DFT results

| Formula | Space group | System | Method | Remark | Result |
|---|---|---|---|---|---|
| Ga3AlP2N2 | Pm | - | MACE-MPA-0 (machine-learned potential) | - | bulk modulus 81 GPa |
| tetragonal B1 Li1 O4 Sn1 | I-4 | - | HSE06 hybrid DFT | - | calculated band gap 4.75 eV |
| rhombohedral Be1 S1 Te1 Zn1 | R3m | +1.6% uniaxial strain along [0001], other dimensions held | r2SCAN meta-GGA | - | energy relative to the unstrained cell 2.291 meV/atom; uniaxial stress, positive in tension 2.225 GPa |
| tetragonal Al1 Cu1 Nb2 | I4/mmm | - | PET-OMAD-S (machine-learned potential) | doubtful: it relaxed to a cell whose proportions differ from the given one's by over 8%; without LO-TO splitting | highest zone-center phonon frequency 347 cm-1 |